According to rSCAN, Sr$_{2}$CaSnTeSe$_{3}$ (space group Pm, No. 6) (remark: doubtful: it includes the strain energy of another functional's geometry) has an energy of mixing from Sr2CaSnTe4 and Sr2CaSnSe4 in the P2/m structure of 20.80 meV/atom.